{"formula": "InAu2N", "sg": "P4/mmm", "xc": "MACE-MPA-0 (machine-learned potential)", "ΔEf [eV/atom]": 0.68}
{"formula": "TiSiC₂", "sg": "Cm", "case": "under an applied pressure of 1.5 GPa", "xc": "DFT-PBE", "longest Ti bond length in the first coordination shell [Å]": 2.075, "volumetric change [%]": -0.822}
{"formula": "BVC2", "sg": "P63mc", "xc": "PET-OMat-S (machine-learned potential)", "minimum optical phonon frequency ω_min at the Γ point (imaginary modes negative) [cm-1]": -86.31}
{"formula": "CuInI₄", "sg": "P-3m1", "xc": "DFT-r2SCAN", "N(E) within ~0.4 eV of EF [states/eV per atom]": 0.774}